| Crystal | Symmetry | Functional | Result |
|---|---|---|---|
| Mn₂(SO₄)₃ | R-3 | r2SCAN+U | nearest neighbours (S–O) 1.45 Å; nearest neighbours (Mn–O) 1.89 Å |
| Y₃Ni₃Sb₄ | I-43d | r2SCAN | nearest neighbours (Ni–Sb) 2.60 Å; nearest neighbours (Y–Ni) 2.90 Å |
| Mo₂O₄(PO₄) | P2₁2₁2₁ | r2SCAN+U | nearest neighbours (P–O) 1.52 Å; nearest neighbours (Mo–O) 1.80 Å |
| NaPb₂PuBr₈ | P-1 | r2SCAN+rVV10 | nearest neighbours (Pu–Br) 2.87 Å; nearest neighbours (Pb–Br) 2.93 Å; nearest neighbours (Na–Br) 2.94 Å |
| NaCuAlF₆ | P-31c | r2SCAN | nearest neighbours (Al–F) 1.81 Å; nearest neighbours (Cu–F) 2.02 Å; nearest neighbours (Na–F) 2.32 Å |
| LiBS₂O₈ | Pc | r2SCAN | nearest neighbours (S–O) 1.43 Å; nearest neighbours (B–O) 1.46 Å; nearest neighbours (Li–O) 1.91 Å |
| LaRh2GeN | Cmcm | r2SCAN | nearest neighbours (Rh–N) 2.01 Å; nearest neighbours (Rh–Ge) 2.49 Å; nearest neighbours (La–N) 2.64 Å |
| Rb₃Y₂SbTe₆ | C2/m | r2SCAN+rVV10 | nearest neighbours (Sb–Te) 3.09 Å; nearest neighbours (Y–Te) 3.10 Å; nearest neighbours (Rb–Te) 3.62 Å |
| C26H30Cu2N4O10 | P-1 | r2SCAN+rVV10 | nearest neighbours (N–H) 1.02 Å; nearest neighbours (H–C) 1.08 Å; nearest neighbours (C–O) 1.23 Å; nearest neighbours (N–C) 1.33 Å; nearest neighbours (C–C) 1.39 Å; nearest neighbours (Cu–O) 1.96 Å |
| C₁₈H₁₆CdN₁₄O₂ | P-1 | r2SCAN+rVV10 | nearest neighbours (O–H) 0.98 Å; nearest neighbours (C–H) 1.08 Å; nearest neighbours (N–N) 1.30 Å; nearest neighbours (C–N) 1.31 Å; nearest neighbours (C–C) 1.38 Å; nearest neighbours (Cd–N) 2.30 Å |
| Ca₃Rh₂Au | P4/mmm | r2SCAN | nearest neighbours (Ca–Rh) 2.93 Å; nearest neighbours (Ca–Au) 3.11 Å |
| CaLa₃C | P2₁/c | r2SCAN | nearest neighbours (La–C) 2.47 Å; nearest neighbours (Ca–Ca) 3.84 Å |
| Na3H2F | P-3m1 | r2SCAN | nearest neighbours (Na–F) 2.33 Å; nearest neighbours (Na–H) 2.37 Å |
| HfTaGe | P4/nmm | r2SCAN | nearest neighbours (Ta–Ta) 2.71 Å; nearest neighbours (Ta–Ge) 2.75 Å; nearest neighbours (Hf–Ge) 2.78 Å |
| C₂H₈Hg₃NSb₃Se₈ | Aem2 | r2SCAN+rVV10 | nearest neighbours (N–H) 1.03 Å; nearest neighbours (H–C) 1.09 Å; nearest neighbours (H–Se) 2.51 Å; nearest neighbours (Sb–Se) 2.55 Å; nearest neighbours (Hg–Se) 2.62 Å |
| BaCaBiI | R-3m | r2SCAN+rVV10 | nearest neighbours (Ca–Bi) 3.21 Å; nearest neighbours (Ba–I) 3.42 Å |
| Tl₃MnSc₃S₈ | R-3m | r2SCAN | nearest neighbours (Mn–S) 2.41 Å; nearest neighbours (Sc–S) 2.57 Å; nearest neighbours (Tl–S) 3.18 Å |
| MgZn2-type EuMg₂ | - | r2SCAN | nearest neighbours (Mg–Mg) 3.13 Å; nearest neighbours (Eu–Mg) 3.64 Å |
| TiAl | Pmma | r2SCAN | nearest neighbours (Al–Al) 2.77 Å; nearest neighbours (Ti–Ti) 2.78 Å |
| Pt₂RhTe₆ | C2/m | r2SCAN+rVV10 | nearest neighbours (Rh–Te) 2.64 Å; nearest neighbours (Pt–Te) 2.68 Å |
| Y₈GeTe₄S₃ | R-3m | r2SCAN+rVV10 | nearest neighbours (Y–S) 2.77 Å; nearest neighbours (Y–Ge) 2.80 Å; nearest neighbours (Y–Te) 3.10 Å |
| Ba₂AgZn₂ | C2/m | r2SCAN | nearest neighbours (Zn–Zn) 2.58 Å; nearest neighbours (Ag–Zn) 2.76 Å; nearest neighbours (Ba–Zn) 3.38 Å |
| RbNpTeSe | R3m | r2SCAN+rVV10 | nearest neighbours (Np–Se) 2.98 Å; nearest neighbours (Np–Te) 3.16 Å; nearest neighbours (Rb–Se) 3.47 Å |
| BaPd3O4 | Pm-3n | r2SCAN | nearest neighbours (Pd–O) 2.11 Å; nearest neighbours (Ba–O) 2.59 Å |
| RbPb(CO3)2 | C2/c | r2SCAN | nearest neighbours (C–O) 1.27 Å; nearest neighbours (Pb–O) 2.36 Å; nearest neighbours (Rb–O) 2.89 Å |
| CsCaVO₄ | P2₁/m | r2SCAN | nearest neighbours (V–O) 1.69 Å; nearest neighbours (Ca–O) 2.33 Å; nearest neighbours (Cs–O) 2.95 Å |
| LiLuOSe | P4/nmm | r2SCAN | nearest neighbours (Lu–O) 2.19 Å; nearest neighbours (Li–Se) 2.51 Å |
| MgAmSi₂O₆ | C2/c | r2SCAN | nearest neighbours (Si–O) 1.60 Å; nearest neighbours (Mg–O) 2.07 Å; nearest neighbours (Am–O) 2.52 Å |
| TlCuIF₂ | P2₁/m | r2SCAN | nearest neighbours (Cu–F) 1.84 Å; nearest neighbours (Cu–I) 2.72 Å; nearest neighbours (Tl–F) 2.80 Å |
| TiCu₅ | F-43m | r2SCAN | nearest neighbours (Cu–Cu) 2.36 Å; nearest neighbours (Ti–Cu) 2.78 Å |
| RbAgHfTe₃ | P2₁/m | r2SCAN+rVV10 | nearest neighbours (Ag–Te) 2.78 Å; nearest neighbours (Hf–Te) 2.82 Å; nearest neighbours (Rb–Te) 3.60 Å |
| Ba2Pd6InGe | C2/m | r2SCAN | nearest neighbours (Pd–Ge) 2.47 Å; nearest neighbours (Pd–In) 2.69 Å; nearest neighbours (Ba–Pd) 3.25 Å |